{"formula": "Ru5NbGe4", "sg": "P4/mmm, no. 123", "xc": "optB88-vdW", "electronic DOS in a window of about ±0.2 eV centered on the Fermi energy [states/eV per atom]": 0.460}
{"formula": "IrPdBaSi2", "sg": "I-4m2, no. 119", "xc": "r2SCAN meta-GGA", "cell volume per atom [Å³ per atom]": 21.2}